| Crystal | Symmetry | Case | Method | Remark | Result |
|---|---|---|---|---|---|
| cubic In2O3 | - | N_O–Zn_In complex, charge +3, spin 1/2, on the In site with 6 O at a mean 2.19 Å, about C1 symmetry, nucleus: In with 6 O at 2.11 to 2.36 Å, 3.43 Å from the atom with the most spin | PBEsol on HSE06 geometries | the isotropic part lacks core polarization | ¹¹⁵In isotropic hyperfine constant 72.3 MHz; anisotropic ¹¹⁵In hyperfine interaction constant b (A∥ = a + 2b) 4.55 MHz |
| monoclinic HfO2 | P21/c | S on O's site next to Ti on Hf's site, charge +4, at a 3-fold site of O, C1 symmetry, local vibrational mode: the 2nd highest of 2, mainly a stretch of O-S | r2SCAN | may lie within the host's longitudinal optical band | fraction of the mode's kinetic energy on one O atom 1.60 Å from the defect S atom 0.62; fraction of the mode's kinetic energy localized on the defect's S atom 0.26 |
| Cl-terminated Si(100)-(2×1), one Cl per dimer atom | - | etch step Cl(g) → Cl (on its neighbour Si), with the surface's Si-Si parted (the first reaction of Cl• near the C-Si back bond of (*Si)2CCl2; once the site has reacted with 1 Cl2; C in place of the reacting Si atom), 1.18 nm² cell | HSE06-D3(BJ)//r2SCAN+rVV10 | this method missed its lab check on barriers; a lower path may exist; another bond may react more easily; includes the strain of a crowded layer; its electronic state is in doubt; semilocal DFT tends to lower or remove radicals' barriers; the etchant has already bound at the start; the path was followed in a higher electronic state; the saddle may be that of another motion; without the halogen atom's spin-orbit coupling | saddle-point energy relative to the separated reactants -0.14 eV |
| surface-hydroxylated m-ZrO2(-111) (4.5 OH_br/nm²) | - | Zr atom (bonded to 4 N, and to 2 O of the surface) of intact adsorbed Zr(NMe2)4, coverage 0.75 per nm² | HSE06 ΔSCF on r2SCAN+rVV10 geometries | its lab check passed, but had no case like this; a bond of the surface opens; less sure for a transition metal in a compound | Zr 3d5/2 binding energy shift relative to the substrate peak -0.55 eV |
| adsorbate-free hexagonal La2O3(0001) | - | etch step *OH + *OH → *O + H2O(g) (H2O forming from OH and a neighbouring OH; once the site has reacted with 2 HCl), 1.20 nm² cell | r2SCAN+rVV10 | other bonds change too; charges from the smooth valence density | AIM atomic charge of the reacting H at the TS geometry 0.63 e |
| a-SiO2 (1 OH : 6 Si) with a single Rh interstitial | - | charge 0, mean over cells | r2SCAN | the glass is a bond-switching model | q_Bader(Rh) at the starting point of migration 0.70 e; net spin moment at the start of migration 1 μB; nearest-neighbor distance of Rh in the initial state of migration 1.53 Å; E_strain of the glass (initial state of migration) 5.83 eV |
| Al0.67Sc0.33N in the NaCl (B1) structure containing 4.17% magnesium and 4.17% silicon on the metal sites | - | stress-free, one quasi-random Al28Sc16Si2Mg2N48 cell | r2SCAN+rVV10 | - | average Bader charge of Al 2.52 e; average Bader charge of Sc 1.89 e; average Bader charge of Mg 1.71 e; average Bader charge of Si 3.07 e; average Bader charge of N -2.30 e |
| non-polar Pbcn phase of HfO2 with 12.5% of the cations replaced by Al and 3.12% of the O sites vacant for charge compensation | - | clamped to the polar phase's (001) plane at -2% biaxial strain, in its own lowest orientation, one quasi-random Hf28Al4O62 cell | r2SCAN+rVV10 | - | average Bader charge of Al 2.59 e; average Bader charge of Hf 2.73 e; average Bader charge of O -1.40 e |
| (In, Nb) co-doped SrZrO3 perovskite (1 In and 1 Nb on Zr sites per 8 f.u.) | - | lowest arrangement found, stress-free, space group P-1, pseudocubic axes a ≤ b ≤ c, single domain at 0 K and fixed strain | PBEsol | the same calculation in r2SCAN+rVV10 missed its lab check | orientationally averaged static dielectric constant 43.1; static dielectric constant ε_0 in the a direction 48.9; static dielectric tensor component ε_bb 46.8; static relative permittivity along the c axis 33.7 |
| the reaction Ti(CH3)Cl3* → Ti(CH3)Cl2* + Cl* on Al-terminated Al3Ti(110) | - | - | RPBE//rev-vdW-DF2 | - | forward barrier E_a,fwd, referenced to the adsorbed reactant 0.40 eV; transition-state energy referenced to the vapour-phase reactant -0.52 eV |
| O-site-doped In2O3 (Ia-3) with [S]/([S] + [O]) = 2.08% (9.5×10²⁰ cm⁻³) | - | periodic array of neutral dopants, at the undoped r2SCAN lattice, no spin-orbit coupling | LAK on r2SCAN geometries | the same calculation in HSE06 missed its lab check; other states lie between the host-like edges | calculated E_g(doped) − E_g(undoped), taken between host-like band edges 0.111 eV |
| α-quartz SiO2 | P3221 | S on O's site next to Zr on Si's site, net spin 1 μB at charge +3 and 0 μB at charge +2, in a metastable form at charge +2 | HSE06 | it has rearranged away from the named sites; an unsure charge correction; one vibration describes it poorly; such barriers missed their lab check, and real ones can be far lower | classical barrier for hole capture at charge state +2 (configuration-coordinate diagram) 0.21 eV; activation barrier for capture of a hole at charge +2, Marcus model 0.05 eV |
| zinc-blende GaAs | - | Cu_Ga, net spin 2 μB at charge 0 and 1 μB at charge -1 | DD-r2SCAN + one-dimensional multiphonon theory with HSE06 coupling | from an extrapolated curve; such values missed their lab check badly, and real capture can be far faster | hole-capture cross section of the -1 charge state at 300 K, direct multiphonon process 2.1e-15 cm² |
| reaction Ru(cymene)(chd)* → Ru(chd)* + cymene* on Ru(0001) precovered with 3.8 NH per nm² | - | 1.59 nm² cell, chd: 1,3-cyclohexadiene, cymene: p-cymene | rev-vdW-DF2 | this method missed its lab check on clean surfaces' barriers; DFT didn't follow the whole path; the saddle is mainly another motion than the bond's breaking | forward barrier E_a,fwd, referenced to the adsorbed reactant 1.04 eV |
| shorted MIM capacitor with a wurtzite Al0.67Sc0.33N(0001) dielectric and Mo(110) electrodes | - | 8 cation planes thick, ordered alloy with zigzag chains of the rarer cation, bcc Mo strained to fit the film, single domain, with Ti in place of the metal of the electrode's first plane at its top interface, polarized toward the top interface | HSE06 band edges on the r2SCAN+rVV10 line-up | this method missed its lab check; an interface reacted | electron injection barrier at the electrode from which the polarization points away 1.40 eV; n-type Schottky barrier with polarisation pointing towards the interface 1.20 eV; p-type Schottky barrier with polarisation pointing away from the interface 2.81 eV; Schottky barrier for holes Φ_Bp (P toward the contact) 3.01 eV |
| bilayer of α-In2Se3-type In2S3, top layer fourfold side down and bottom layer fourfold side up, sliding from AcBbA BcCaB to AcBbA CaAbC stacking | - | at -4% biaxial strain, sites lettered from the bottom, anions in capitals | LDA | not checked against measurements; a layer's own planes slip at some shifts, so it may keep its form only by symmetry; a change to the β form may be easier than sliding | E_barrier for interlayer sliding 14.93 meV per unit cell; interlayer slip barrier per unit interface area 1.279 meV/Å² |